First-principles data

According to transition-state theory on ωB97M-V//r2SCAN+rVV10, the reaction O-H* + Ir(acac)3 → O-Ir(acac)2* + Hacac (Ir(acac)3 = tris(acetylacetonato)iridium) at a full inhibitor layer of (dimethylamino)trimethylsilane (bound by SiMe3(NMe2) + H* → SiC3H9* + C2H7N; 0.7 per nm²) on methylated amorphous SiO2 with 2.8 Si-CH3/nm² and 1.4 OH/nm² (model of SiOCH) (A = 1.45 nm², P = 10 Pa) (remark: not checked against measurements; one patch of a glass that a learned potential made; the slab may have a lower form; with estimated vibrations) has a log10 of the first-order rate constant for desorption of the gaseous product in s⁻¹ at 250 °C of 2.8 and a log10 of the reactive sticking coefficient at 250 °C of -23.5.